Relaxed structures from a DFT study of these cases:
- MoCl5 adsorbed on a full inhibitor layer of butyltrihydroxysilane (bound by Si(nBu)(OH)3 + OH* → SiC4H11O3* + H2O; 3.6 per nm²) on amorphous Al2O3 with 7.2 OH per nm²
- the reaction [C4H10O3Si]H* + MoCl5 → [C4H10O3Si]MoCl4* + HCl at a full inhibitor layer of butyltrihydroxysilane (bound by Si(nBu)(OH)3 + OH* → SiC4H11O3* + H2O; 3.6 per nm²) on amorphous Al2O3 with 7.2 OH per nm²
- the reaction O-H* + MoCl5 → O-MoCl4* + HCl at a full inhibitor layer of butyltrihydroxysilane (bound by Si(nBu)(OH)3 + OH* → SiC4H11O3* + H2O; 3.6 per nm²) on amorphous Al2O3 with 7.2 OH per nm²
- the reaction MoCl5 → MoCl4* + Cl* at a full inhibitor layer of butyltrihydroxysilane (bound by Si(nBu)(OH)3 + OH* → SiC4H11O3* + H2O; 3.6 per nm²) on amorphous Al2O3 with 7.2 OH per nm²
- MoCl5 adsorbed on a full inhibitor layer of butyltrihydroxysilane (bound by Si(nBu)(OH)3 + OH* → SiC4H11O3* + H2O; 3.6 per nm²), less one molecule per cell, on amorphous Al2O3 with 7.2 OH per nm²
- the reaction O-H* + MoCl5 → O-MoCl4* + HCl at a full inhibitor layer of butyltrihydroxysilane (bound by Si(nBu)(OH)3 + OH* → SiC4H11O3* + H2O; 3.6 per nm²), less one molecule per cell, on amorphous Al2O3 with 7.2 OH per nm²
- the reaction [C4H10O3Si]H* + MoCl5 → [C4H10O3Si]MoCl4* + HCl at a full inhibitor layer of butyltrihydroxysilane (bound by Si(nBu)(OH)3 + OH* → SiC4H11O3* + H2O; 3.6 per nm²), less one molecule per cell, on amorphous Al2O3 with 7.2 OH per nm²

They can include metastable forms and reference structures, such as a clean host or a free molecule. Learned potentials proposed many of the starting structures, and made any amorphous part.

A slab (Al36C16Cl5H54MoO69Si4, net moment 1 μB), relaxed in r2SCAN+rVV10 with the first 52 atoms held:
185
Lattice="10.3634 0 0 -0.0736 10.699 0 0 0 32.5" pbc="T T F"
H 0.559 4.656 6
H 9.607 0.713 6.199
H 5.632 10.403 6.731
O 0.467 5.129 6.829
O 9.748 10.666 6.761
H 9.216 6.821 7.071
O 5.081 10.394 7.52
H 5.85 3.325 7.611
H 1.074 0.032 7.696
O 8.667 6.339 7.703
O 9.895 2.857 7.856
O 7.309 9.059 7.923
O 7.394 1.112 8.008
O 5.21 2.731 8.013
O 2.407 3.369 8.13
Al 9.449 4.684 8.081
Al 1.776 5.05 8.104
O 2.843 6.349 8.106
Al 8.641 10.293 8.097
O 1.708 0.529 8.281
Al 1.059 2.227 8.485
Al 5.694 1.061 8.626
O 7.882 4.029 8.639
O 9.609 8.793 8.656
Al 8.473 2.212 8.85
Al 5.698 9.097 8.78
Al 8.071 7.672 8.858
O 3.776 9.044 9.201
Al 3.864 3.176 9.336
O 0.419 4.942 9.326
O 9.387 0.712 9.424
Al 3.141 7.388 9.432
O 4.031 1.361 9.509
O 6.329 7.542 9.528
Al 2.936 10.63 9.5
O 5.972 10.427 9.972
Al 6.879 4.149 10.114
O 0.801 2.328 10.245
O 5.134 4.168 10.174
Al 10.305 8.272 10.16
O 1.593 7.613 10.329
O 9.011 7.104 10.36
O 7.605 2.534 10.503
O 2.728 4.054 10.619
Al 0.226 0.58 10.739
O 4.096 6.629 10.674
Al 0.954 4.024 10.781
O 1.936 10.629 10.955
O 7.274 5.504 11.122
Al 5.875 6.843 11.183
O 9.971 9.604 11.252
Al 4.009 4.947 11.604
Al 5.906 10.101 11.637
Al 8.882 5.955 11.729
O 10.049 4.566 11.953
Al 8.016 1.814 12.085
Al 1.985 7.257 12.083
O 9.741 1.326 12.189
O 6.401 8.438 12.208
O 4.397 10.511 12.474
O 6.889 0.544 12.584
O 2.484 5.642 12.577
O 5.23 5.984 12.62
O 4.514 3.561 12.743
O 0.262 7.412 12.662
Al 2.562 10.388 12.687
Al 10.1 9.115 12.9
O 2.729 8.525 13.063
O 7.642 3.111 13.187
O 2.309 1.433 13.301
O 0.882 10.226 13.526
O 8.601 5.942 13.562
Al 0.404 1.205 13.67
Al 3.504 2.581 13.804
Al 6.013 3.33 13.759
Al 9.659 4.392 13.806
Al 7.09 8.484 13.898
Al 5.353 0.231 14.007
O 8.835 8.617 13.993
O 0.305 2.922 14.265
Al 2.287 5.363 14.323
Al 5.139 6.14 14.323
O 5.072 1.9 14.464
O 0.571 5.511 14.536
Al 9.959 7.034 14.483
H 1.208 3.253 14.602
O 9.365 0.937 14.845
O 2.671 3.743 14.817
O 6.603 9.98 14.797
O 6.019 4.697 14.871
O 3.5 6.591 14.878
O 6.485 7.154 14.863
Al 2.835 8.345 14.936
O 3.84 10.022 14.864
O 0.991 8.067 15.179
Al 7.583 5.569 15.282
O 8.694 4.113 15.354
Al 8.08 0.026 15.623
Al 9.155 2.479 15.802
H 3.759 10.273 15.797
O 8.991 6.733 15.998
H 0.758 8.485 16.017
H 2.606 2.822 16.329
O 7.582 1.646 16.386
H 5.708 7.78 16.648
O 2.999 8.597 16.712
O 8.467 9.727 16.949
O 2.642 2.068 16.956
O 10.341 2.466 17.078
O 7.293 5.536 17.209
O 0.999 0.01 17.299
H 9.35 9.908 17.3
H 1.71 10.135 17.336
H 4.473 2.279 17.389
O 5.305 7.378 17.431
H 6.49 6.023 17.512
H 10.087 4.336 17.601
Si 8.805 6.256 17.558
Si 1.219 1.617 17.678
O 5.341 2.607 17.679
Si 6.674 1.713 17.796
H 6.92 10.225 17.945
O 6.231 0.133 18.04
Si 3.837 7.991 17.959
O 9.89 5.171 18.059
H 2.935 5.742 18.139
H 7.86 8.204 18.625
C 2.977 6.602 18.822
H 4.774 9.838 18.828
H 8.062 3.4 18.88
C 8.572 7.442 18.94
H 1.933 6.885 18.999
H 8.69 1.793 19.127
C 7.761 2.376 19.131
O 4.105 9.169 19.056
H 9.508 7.967 19.169
C 1.35 1.829 19.51
H 3.514 1.86 19.652
H 2.82 0.268 19.819
H 1.199 2.887 19.754
H 7.116 6.193 19.944
H 0.512 1.294 19.977
H 4.714 5.989 19.953
C 2.67 1.317 20.096
H 3.125 4.118 20.119
C 3.652 6.195 20.137
C 8.062 6.696 20.184
H 0.935 5.339 20.328
H 7.243 9.462 20.431
C 7.139 2.34 20.529
H 6.218 2.935 20.541
H 8.77 5.907 20.453
H 6.844 1.311 20.769
C 3.03 4.97 20.803
H 3.625 7.042 20.833
H 5.899 8.376 20.784
C 1.571 5.161 21.198
C 6.859 8.742 21.158
Cl 1.314 8.957 21.2
H 8.383 3.872 21.379
C 7.843 7.604 21.393
C 2.759 1.434 21.613
H 9.003 2.248 21.592
C 8.084 2.844 21.614
H 4.906 1.256 21.722
H 1.177 4.281 21.714
H 3.619 4.719 21.692
H 8.809 8.017 21.697
H 2.723 2.488 21.906
H 1.467 6.01 21.878
H 3.993 10.421 21.897
H 1.861 0.982 22.056
H 6.671 9.29 22.084
C 4.024 0.784 22.156
H 7.496 6.987 22.229
C 7.463 2.782 23.002
H 6.559 3.395 23.054
H 4.105 0.875 23.241
Cl 9.539 10.352 23.151
H 7.181 1.757 23.256
Mo 1.104 9.098 23.42
Cl 3.042 7.865 23.667
H 8.154 3.137 23.769
Cl 10.278 7.412 24.26
Cl 1.855 10.589 24.903
